When Li on Ga's site next to Mn on Ga's site in wurtzite GaN (P63mc) (charge +1, spin 1/2, about Cs symmetry, nucleus: Mn with 4 N at 1.72 to 1.83 Å, part of the defect and with the most spin) is calculated with DFT-HSE06 (remark: transition-metal guests' couplings missed their lab check; the ground state is unsure; may not be the lowest state of this charge; may be spin-contaminated; the orbital term is left out, and may be large), the principal ⁵⁵Mn hyperfine value (smallest in size) is -70.2 MHz, the principal ⁵⁵Mn hyperfine value (middle in size) is -149 MHz, the principal ⁵⁵Mn hyperfine value (largest in size) is -231 MHz and the core-polarization part of the isotropic ⁵⁵Mn hyperfine coupling is -536 MHz.